| Formula | Symmetry | System | Method | Result |
|---|---|---|---|---|
| LiC | Immm | -1.5% biaxial strain in the (100) plane | DFT (LDA) | energy difference ΔE with respect to the unstrained lattice 2.471 meV atom⁻¹; average in-plane stress (tensile positive) -2.389 GPa |
| β-Si3N4 | P63/m | +2.4% uniaxial strain along [11-20] | DFT (PBEsol) | energy difference ΔE with respect to the unstrained lattice 5.826 meV atom⁻¹; uniaxial stress (+ tensile, − compressive) 7.580 GPa |
| SnGe5 | C2/m | biaxially strained by +1% in the (001) plane | GFN1-xTB (tight binding) | energy difference ΔE with respect to the unstrained lattice 1.739 meV atom⁻¹; average in-plane stress (tensile positive) 1.075 GPa |
| AlN | F-43m | biaxially strained by -1% in the (111) plane | DFT (PBEsol) | energy difference ΔE with respect to the unstrained lattice 3.398 meV atom⁻¹; average in-plane stress (tensile positive) -5.127 GPa |
| SrSnO3 | Imma | biaxially strained by +1.5% in the (001) plane | PBE+D3(BJ) | energy difference ΔE with respect to the unstrained lattice 4.635 meV atom⁻¹; average in-plane stress (tensile positive) 3.488 GPa |
| rutile SnO2 | P42/mnm | +1.6% biaxial strain in the (001) plane | rigid-ion Morse (force field) | energy difference ΔE with respect to the unstrained lattice 7.613 meV atom⁻¹; average in-plane stress (tensile positive) 6.195 GPa |
| ordered GaAs0.4Sb0.6 | R3m | +1.5% [0001] uniaxial strain | PET-OMAD-S (machine-learned potential) | energy difference ΔE with respect to the unstrained lattice 1.756 meV atom⁻¹; uniaxial stress (+ tensile, − compressive) 1.412 GPa |
| ZnS | P63mc | biaxially strained by -1% in the (0001) plane | DFT (PBEsol) | energy difference ΔE with respect to the unstrained lattice 2.137 meV atom⁻¹; average in-plane stress (tensile positive) -1.618 GPa |